Simulation summary

a-InGaZnO4 at a low density of 5.24 g/cm³, In atom (bonded to 5 O at 2.05 to 2.22 Å), pristine structure from quench run 6 by r2SCAN meta-GGA (remark: such values missed their lab check, which had only other elements; a learned potential made the glass) -> ¹¹⁵In C_Q 155 MHz, quadrupolar asymmetry parameter ηQ 0.26